| compound | space group | case | method | phonon frequency at 50% of cumulative κ_lat (grain size 100 nm) [cm⁻¹] | phonon frequency at 90% of cumulative κ_lat (grain size 100 nm) [cm⁻¹] |
|---|---|---|---|---|---|
| VOCl | Pmmn, orthorhombic | at 300 K | r2SCAN+U+rVV10 | 135 | 402 |
| Ba2CaTeO6 | Fm-3m | at 600 K | r2SCAN | 80 | 375 |
| Sr2GeO4 | Pna21, orthorhombic | at 300 K | r2SCAN | 46 | 133 |
| BiNi2FeO6 | R3, rhombohedral | at 300 K | r2SCAN+U | 79 | 225 |
| monoclinic Lu2O3 | - | at 600 K | r2SCAN | 74 | 237 |
| olivine Fe2GeS4 | - | at 600 K | r2SCAN | 55 | 127 |
| Co2InSnO6 | R3, rhombohedral | at 300 K | r2SCAN+U | 90 | 174 |
| Ag2CuF6 | P21/c, monoclinic | at 300 K | r2SCAN | 54 | 212 |
| BiAlRhO6 | P-31c, trigonal | at 300 K | r2SCAN | 88 | 232 |
| beta-Mg3As2 | P-3m1 | at 300 K | r2SCAN | 81 | 219 |
| Ba3Te2Se | P-3m1, trigonal | at 600 K | r2SCAN+rVV10 | 51 | 85 |
| SrNi2(PO4)2 | P-1, triclinic | at 600 K | r2SCAN+U | 64 | 284 |
| Al3O4F | Cc, monoclinic | at 300 K | r2SCAN | 152 | 368 |
| RbNiCl3 | P63/mmc | at 300 K | r2SCAN+U | 100 | 199 |
| La3AlS6 | Cmc21, orthorhombic | at 600 K | r2SCAN+rVV10 | 42 | 115 |
| Mg2Mn(PO4)2 | P21/c | at 600 K | r2SCAN+U | 76 | 231 |
| CaZnPF | P4/nmm, tetragonal | at 600 K | r2SCAN | 80 | 234 |
| Ga(IO3)3 | P63, hexagonal | at 600 K | r2SCAN | 38 | 135 |
| TaSe3 | P21/m, monoclinic | at 600 K | r2SCAN+rVV10 | 47 | 155 |
| ThHTeI | R3m, rhombohedral | at 600 K | r2SCAN+rVV10 | 45 | 92 |
| Ca2Pd3O8 | C2/m, monoclinic | at 300 K | r2SCAN | 103 | 233 |
| BaCaZnP2 | Cmc21, orthorhombic | at 600 K | r2SCAN+rVV10 | 51 | 178 |
| Sr6CdSn(BO3)6 | R-3 | at 300 K | r2SCAN | 52 | 136 |
| double perovskite La2ZnPtO6 | - | at 600 K | r2SCAN | 61 | 276 |
| CaMg2AsP | P3m1, trigonal | at 600 K | r2SCAN | 90 | 180 |
| Mg2MnNb2O8 | C2/c, monoclinic | at 600 K | r2SCAN+U | 83 | 399 |
| BaVS3 | Cc, monoclinic | at 300 K | r2SCAN | 52 | 275 |
| SrBiVO5 | P-1 | at 300 K | r2SCAN | 46 | 316 |
| Be2GeSiP4 | I-4 | at 600 K | r2SCAN | 113 | 247 |
| Ba2SiSe4 | P21/m, monoclinic | at 300 K | r2SCAN+rVV10 | 34 | 115 |
| Ba4ZrSe6 | R-3c, rhombohedral | at 300 K | r2SCAN+rVV10 | 41 | 126 |
| Sr2MnTiO6 | P4/mmm, tetragonal | at 600 K | r2SCAN+U | 179 | 388 |